## intermetallic Mg<sub>4</sub>Au<sub>3</sub> (space group R-3m)
r2SCAN results
spectral extent of optical hyperbolicity: 0.00 eV
mean imaginary part of the interband dielectric function from 800 to 2500 nm: 46